First-principles data

gas-phase reaction WF6 + C6H5OH → W(OC6H5)F5 + HF, second reactant: a molecular model of a phenolic hydroxyl; surface modeled: an oxidised carbon mask, or a resist
functional: ωB97M-V//ωB97X-D3(BJ)
Eckart tunneling factor at the highest transition state (100 °C): 1.1
Eckart tunneling factor at the highest transition state (200 °C): 1
Eckart tunneling factor at the highest transition state (300 °C): 1
Eckart tunneling factor at the highest transition state (400 °C): 1

H-covered Si(111) with one adatom bound to each topmost Si, etch step (*Si)GeH2Cl → *SiH + GeHCl(g) (GeHCl leaving), A_cell = 1.15 nm²
functional: HSE06-D3(BJ)//r2SCAN+rVV10
remark: r2SCAN+rVV10 missed its lab check on barriers; a lower path may exist; the products lie above the transition state; the saddle covers only part of the step
activation barrier: 1.54 eV
overall barrier (largest rise from any state to a later one, desorption included): 1.82 eV

tetragonal (P42/nmc) HfO2 with Y on 6.25% of the cation sites, Gd on 6.25% of the cation sites and compensating vacancies on 3.12% of the O sites, stress-free, one quasi-random Hf28Y2Gd2O62 cell
functional: r2SCAN+rVV10
remark: the tetragonal cell is distorted, and is tetragonal only on average
effective coordination number of O: 3.4
mean bond length of O: 2.154 Å

gas-phase reaction Mo(NtBu)2H(StBu) → Mo(NtBu)2 + tBuSH
functional: PBE0-D3(BJ)
remark: not checked against measurements; the saddle lies below the separated products; the products need a change of spin
activation enthalpy at 298 K (one step): 196.6 kJ/mol
activation entropy at 298 K and 1 bar (one step): 18 J/(mol K)